compound; case; functional; shortest nonbonded distance from adsorbate O to surface Ga [Å]; largest change in Co-C bond length on adsorption [Å]
dicobalt hexacarbonyl tert-butylacetylene adsorbed on bare GaAs(110); coverage 0.74 per nm², intact; r2SCAN+rVV10; 2.95; 0.020